amorphous indium gallium zinc oxide with an atomic ratio of In:Ga:Zn = 3:1:1, O atom (neighbours Zn at 1.98 Å (which has 5 O), Zn at 2.05 Å (5 O), In at 2.08 Å (5 O), In at 2.46 Å (6 O)), undefected host, quenched structure no. 1 by HSE06 ΔSCF on r2SCAN geometries (remark: not checked against measurements; a learned potential made the glass) => O 1s core-level binding energy shift relative to the O average in the defect-free film -0.35 eV
aqueous [SiO2(C2H5O2)(OH)]²⁻, tetrahedral, singlet, ligand bound by 1 alcohol O, protonated at alcohol O; ligand, in any protonation state: ethylene glycol by B3LYP-D4/C-PCM with no outer waters => bond length from Si to the ligand's alcohol O 1.711 Å, shortest bond length from Si to oxo 1.593 Å, longest bond length from Si to oxo 1.607 Å, Si–O distance to the hydroxido ligand 1.699 Å
bare α-Al2O3(0001), F atom (in F4Mo; bonded to Mo, and to Al of the surface) of reacted MoF6 (split into F4Mo (on Al and O) and 2 × F (on Al)), coverage 0.73 per nm² by r2SCAN ΔSCF on r2SCAN+rVV10 geometries (remark: not checked against measurements; other products may be lower) => F 1s core-electron binding energy shift (ΔCEBE) relative to F bound to Mo in an isolated MoF6 molecule -2.06 eV, initial-state F 1s chemical shift referenced to Mo-bonded F in the free MoF6 molecule -1.68 eV, screening contribution to the F 1s binding energy shift with respect to F bound to Mo in gaseous MoF6 -0.38 eV
unsupported 8-cation-layer ZrO2 (100) slab cleaved from the tetragonal P42/nmc phase, indices for (a, b, c) = (3.6, 3.6, 5.2) Å, 3 H2O(ads) per 37 Å² on each side by r2SCAN+rVV10 (remark: not checked against measurements) => mean cation–anion bond length in cation layer 1 (numbered from the surface, average of the two faces) 2.125 Å, mean cation–anion bond length in cation layer 2 (numbered from the surface, average of the two faces) 2.170 Å, mean cation–anion bond length in cation layer 3 (numbered from the surface, average of the two faces) 2.154 Å, mean cation–anion bond length in cation layer 4 (numbered from the surface, average of the two faces) 2.158 Å
amorphous indium gallium zinc oxide with an atomic ratio of In:Ga:Zn = 5:1:6, O atom (bonded to 1 In and 3 Zn; 2.72 Å from the defect) at an O vacancy holding two H (charge 0; as two H on metals; the missing O was bonded to 1 In and 3 Zn; nearest metals Zn at 1.9 Å, Zn at 1.9 Å, In at 2.1 Å, Zn at 2.2 Å and In at 3.6 Å) by LAK on r2SCAN geometries (remark: such values missed their lab check; a learned potential made the glass) => C_Q(¹⁷O) -3.46 MHz
an N vacancy near the interface of SiO2 on Si3N4, 5.0 Å into the amorphous Si3N4 from interface 2, at a site bonded to 3 Si by HSE06 (remark: one site in one model; a metastable level; this method missed its lab check; includes rebonding) => charge transition level above the a-Si3N4 VBM for +1 → 0, at the fixed geometry of the initial charge state 4.26 eV, energy gained by relaxing the defect in charge state 0 from the geometry of charge state +1 2.24 eV, charge transition level above the a-Si3N4 VBM for 0 → +1, at the fixed geometry of the initial charge state 0.18 eV, energy gained by relaxing the defect in charge state +1 from the geometry of charge state 0 1.84 eV, offset ΔQ of the potential energy minima in the configuration coordinate diagram, +1/0 4.8 amu^½ Å
pair of neutral Fe and In atoms in vacuum, lowest state identified, atoms colliding head-on, vs. initial relative kinetic energy by scalar-relativistic ωB97M-V (remark: not checked against measurements) => distance of closest approach r_0 at E = 1000 eV 0.611 Å, distance of closest approach r_0 at E = 3000 eV 0.4364 Å
gas-phase reaction Al(C2H5)2Cp → Al(C2H5)(CH2)Cp + CH3 by r2SCAN+rVV10//PBE0-D3(BJ) (remark: not checked against measurements) => reaction enthalpy Δ_rH at T = 298 K 313.4 kJ mol⁻¹